Computed values

We ran r²SCAN+rVV10 on the band of the skeletal bend at C bonded to O, two Ru and W (mixed with the W-C stretch of C bonded to O and W; the 2nd highest in wavenumber of 3 such; one mode per cell) at the reacting site after the step W(CO)6 → W(CO)5* + CO* on bare ruthenium (0001) substrate (supercell cross-section 1.0 nm²) (remark: the product may have lower forms) and found that its relative contribution of the named vibration to the band is 29 %.